Compound & Space group & Case & Method & Computed electronic band gap [eV] \\
\hline
WVS₄ & #35 & - & PBEsol+DMFT & 0.00 \\
NiTa2F12 & P-1 & - & r2SCAN+rVV10 & 3.52 \\
C7H3ClN2O2 & P-1 & - & HSE06+D3 & 3.87 \\
ZrIn$_{2}$Br$_{6}$ & P-31m, No. 162 & at 3 GPa & HSEsol & 1.50 \\